| compound | space group | theory | near-Fermi-level density of states (DOS, window half-width ≈ 0.4 eV) [states/eV per atom] |
|---|---|---|---|
| lautite (CuAsS) | Pnma | LDA | 0.110 |